At the r2SCAN+rVV10 level, Mo$_{Re}$ in ReO$_2$F$_3$ (P2$_1$/c, #14) (substitution level 1/8) shows a calculated widest gap near the Fermi level of 2.338 eV and a calculated gap between filled and empty levels of 1.723 eV.

At the DFT-PBEsol level, I$_{Br}$ in Cs$_2$SnBr$_2$Cl$_4$ (I4/mmm, #139) (substitution level 1/8) (remark: doubtful: the result may have an error that comes from the set-up or the analysis) shows a calculated widest gap near the Fermi level of 2.250 eV.

At the r2SCAN+D3(BJ) level, AlSeAt (C2/m, #12) shows a calculated widest gap near the Fermi level of 1.505 eV and a calculated gap between filled and empty levels of 1.505 eV.

According to evGW0@r2SCAN, V$_{Hg}^{×}$ (site 1 of 2) in ordered Mg$_{0.5}$Hg$_{0.5}$Se (P1, #1) (supercell of 32 atoms) has a calculated widest gap near the Fermi level of 1.681 eV and a calculated gap between filled and empty levels of 1.681 eV.

At the DD-r2SCANH level, ordered Sc$_{0.5}$In$_{0.5}$N (P$\bar{4}$m2, #115) shows a calculated widest gap near the Fermi level of 2.631 eV and a calculated gap between filled and empty levels of 2.631 eV.

At the rVV10 level, Ge$_{P}$ in AgPS$_4$ (P$\bar{1}$, #2) (substitution level 1/6) (remark: doubtful: the moment doesn't fit the electron count, so bands are partly filled on this k-mesh) shows a calculated widest gap near the Fermi level of 0.302 eV and a calculated gap between filled and empty levels of 0.000 eV.

Experiment gives B (phase not stated) a band gap of 1.58 eV (300 K). At the HISS level, alpha-rhombohedral B shows a calculated widest gap near the Fermi level of 2.203 eV and a calculated gap between filled and empty levels of 2.203 eV.

According to PBE0-1/3, Hg$_4$ZnSeTe$_4$ (I$\bar{4}$, #82) has a calculated widest gap near the Fermi level of 0.680 eV and a calculated gap between filled and empty levels of 0.680 eV.

At the r2SCAN+D3(BJ) level, Pd$_{Cu}$ in AgCu$_2$PS$_4$ (Pmn2$_1$, #31) (6.25% Pd-doped) shows a calculated widest gap near the Fermi level of 1.165 eV and a calculated gap between filled and empty levels of 0.246 eV.

At the DFT-HSE06 level, In$_2$Al$_3$BAs$_6$ (Cm, #8) shows a calculated widest gap near the Fermi level of 1.081 eV and a calculated gap between filled and empty levels of 1.081 eV.

At the DD-RSH-CAM level, V$_{P}^{×}$ in ordered AlP$_{0.25}$As$_{0.75}$ (Pm, #6) (supercell of 32 atoms) shows a calculated widest gap near the Fermi level of 1.080 eV and a calculated gap between filled and empty levels of 0.000 eV.

According to DFT-PBEsol, KNaPdSe$_2$ (Cmc2$_1$, #36) has a calculated widest gap near the Fermi level of 0.865 eV and a calculated gap between filled and empty levels of 0.865 eV.

At the DFT-HSE06 level, Y$_{Sc}^{×}$ (site 3 of 5) in YSc$_5$InN$_7$ (Cm, #8) (supercell of 28 atoms) shows a calculated widest gap near the Fermi level of 1.616 eV and a calculated gap between filled and empty levels of 1.616 eV.

At the DD-r2SCANH level, BaTeI (C2/m, #12) shows a calculated widest gap near the Fermi level of 2.477 eV and a calculated gap between filled and empty levels of 2.477 eV.

When undoped SrHfO3 (cubic perovskite, Pm-3m) is measured, the band gap is 6.1 eV. According to DFT-PBEsol, V$_{Sr}^{×}$ in SrHfO$_3$ (R$\bar{3}$, #148) (supercell of 30 atoms) has a calculated widest gap near the Fermi level of 4.563 eV and a calculated gap between filled and empty levels of 0.000 eV.

When undoped CuAlTe2 (I-42d) is measured, the band gap is 2.06 eV. According to RS-DDH, Cr substituting for Al in CuAlTe2 (I-42d) (1 in 8) has a calculated widest gap near the Fermi level of 1.168 eV, a calculated gap between filled and empty levels of 0.000 eV, a net spin moment of the cell of 3 μB and a largest spin moment on one atom of 3.595 μB.

According to DFT-HSE06, Ta substituting for Ge in Ga2GeO5 (Pnnm) (1 in 4) has a calculated widest gap near the Fermi level of 4.115 eV and a calculated gap between filled and empty levels of 0.000 eV.

At the DFT-HSE06 level, Br$_{O}$ (site 1 of 4) in K$_2$ZnSi$_2$O$_6$ (C222$_1$, #20) (substitution level 1/24) shows a calculated widest gap near the Fermi level of 5.237 eV and a calculated gap between filled and empty levels of 0.000 eV.

According to HSE06+D3(BJ), Ti$_{Bi}$ (5-fold site) in BiSbSe$_3$ (Pmn2$_1$, #31) (substitution level 1/8) has a calculated widest gap near the Fermi level of 1.119 eV and a calculated gap between filled and empty levels of 0.000 eV.

According to GW (G0W0@PBE), Cd$_{Mg}^{×}$ (site 1 of 2) in Mg$_2$Cd$_2$Se$_3$Te (Cm, #8) (supercell of 32 atoms) has a calculated widest gap near the Fermi level of 1.793 eV and a calculated gap between filled and empty levels of 1.793 eV.

According to DD-r2SCANH, a neutral Cu-on-Sr antisite in SrCuBiS3 (Cmcm) (36-atom cell) has a calculated widest gap near the Fermi level of 1.108 eV, a calculated gap between filled and empty levels of 1.103 eV, a net spin moment of the cell of 1 μB and a largest spin moment on one atom of 0.365 μB.

At the DFT-HSE06 level, α-Y$_2$NCl$_3$ shows a calculated widest gap near the Fermi level of 4.889 eV and a calculated gap between filled and empty levels of 4.889 eV.

At the r2SCAN+D3(BJ) level, Lu$_{Ba}$ (8-fold site) in Ba$_3$SiO$_5$ (I4/mcm, #140) (substitution level 1/12) shows a calculated widest gap near the Fermi level of 2.601 eV and a calculated gap between filled and empty levels of 0.733 eV.

According to DFT-HSE06, Sr$_4$SnO$_6$ (R$\bar{3}$c, #167) has a calculated widest gap near the Fermi level of 4.725 eV and a calculated gap between filled and empty levels of 4.725 eV.